DFT results

We ran r²SCAN on the (111) facet of dicesium tin hexaiodide (space group Fm-3m, No. 225) (7.0-Å-thick slab) and found that its electron affinity χ is 5.1 eV. When the (101) facet of L10 NiFe (10.1-Å-thick slab) is calculated with GGA-PBE (remark: doubtful: it includes the strain energy of another functional's geometry), the surface energy per unit area is 2.1 J/m^2. When a 2D form of ordered In0.5Ga0.5Se (space group P-3m1, No. 164) (thickness 1 layer) is calculated with PET-OMat-S+D3(BJ) (machine-learned potential), the cleavage energy is 0.3 J/m^2. When the (100) facet of Co2NiAl (space group I4/mmm, No. 139) (7.1-Å-thick slab) is calculated with GGA-PBE, the net spin moment is 0.8 Bohr magnetons per atom.